vdW-DF2 gives monoclinic ordered NbS1.5Se0.5 in Pm a ΔH_f of -1.22 eV/atom.